According to optB88-vdW//r2SCAN+rVV10, bis(acetylacetonato)dioxomolybdenum adsorbed on a full inhibitor layer of aniline (bound by aniline → C6H6N* + ½ H2; 4.5 per nm²), less one molecule per cell, on clean (100)-oriented TiN surface (in-plane cell area 1.78 nm²) (remark: not checked against measurements; it binds more strongly between the inhibitors; its electronic state is in doubt) has a molecular ΔE_ads (negative for binding) of -1.13 eV.